Simulation summary

PdSe in P42/mbc by r2SCAN shifted to the HSE06 gap -> n∞ 4.30, ε∞ 18.5, refractive index at 589 nm 4.80, Δn(λ → ∞) 0.150, birefringence (λ = 589 nm) 0.290, optical absorption edge at 1 μm⁻¹ (direct transitions only) 1.02 eV